Computed values

- Ti2N2O [Cmc21]: LDA (remark: doubtful: it includes the strain energy of another functional's geometry) formation energy -2.03 eV per atom
- L10 iron palladium, spins ferromagnetic: PBEsol formation energy -0.03 eV per atom
- TiW2Ge3Si3 [Cm]: PBEsol formation energy -0.31 eV per atom
- MgPb2Br6 [P-3m1]: PBE formation energy -1.07 eV per atom
- Ni3Ag3Bi2 [Pm]: AM05 (remark: doubtful: it includes the strain energy of another functional's geometry) formation energy 0.18 eV per atom
- magnesium silicon phosphide [Pna21]: PET-MAD-S 1.6 (machine-learned potential) formation energy -0.52 eV per atom
- Zr6BSnSi [P-6]: revPBE formation energy -0.53 eV per atom
- Rb2SnF6 [P-3m1]: PBE formation energy -2.74 eV per atom
- FeAuOSe [Cmme]: PBE formation energy -0.25 eV per atom
- ε-iron monosilicide: MACE-MPA-0 (machine-learned potential) formation energy -0.51 eV per atom [lab value: formation enthalpy = -76.9 kJ/mol, or -0.399 eV/atom (298 K)]
- FeRuBi2O6 [Pmm2]: MS2 (remark: doubtful: it includes the strain energy of another functional's geometry) formation energy -1.14 eV per atom
- 1T-platinum ditelluride: r2SCAN+rVV10 (remark: doubtful: it includes the strain energy of another functional's geometry) formation energy -0.43 eV per atom [lab value: formation enthalpy = -14 kcal/mol (298 K)]
- tin dioxide [Fd-3m]: PBE formation energy -1.21 eV per atom [lab value: SnO2 (rutile, P42/mnm): formation enthalpy = -138.8 kcal/mol]
- sodium bismuthide [Fm-3m]: r2SCAN formation energy -0.50 eV per atom [lab value: Na3Bi (P63/mmc): formation enthalpy = -191 kJ/mol]
- Al2GaB2N5 [R3m], R3m order with 12% unlike pairs: LDA (remark: doubtful: it includes the strain energy of another functional's geometry) formation energy -1.17 eV per atom
- Ag4Au [R-3m]: PBE formation energy -0.02 eV per atom
- MnGeS3 [R3]: PBE (remark: not the ground state) formation energy -0.32 eV per atom
- PtCo2Si6 [Immm]: MACE-MPA-0 (machine-learned potential) formation energy -0.47 eV per atom
- Ge3Si [R3m]: LAK (remark: doubtful: it includes the strain energy of another functional's geometry) formation energy 0.05 eV per atom
- Hf5CN4 [R-3m]: PET-OMAD-S (machine-learned potential) formation energy -1.79 eV per atom
- GaInNSb [P3m1]: PET-OMAD-S (machine-learned potential) formation energy 0.10 eV per atom
- Al3AsSe3 [R3m]: PET-OMat-S (machine-learned potential) formation energy -0.07 eV per atom
- ZnPbSeTe [R3m]: PBE formation energy -0.38 eV per atom
- TaAlCa2O6 [P4/mmm]: PBEsol formation energy -3.09 eV per atom